Computed values

Compound	Method	Remark	0 K thermochemical limit for the reaction [eV]
dissociative ionization of gaseous SiH2(NCO) into SiH(NCO) + H⁺ + 2 e⁻ by electron impact	CCSD(T)//ωB97X-D3(BJ)	not checked against measurements	16.11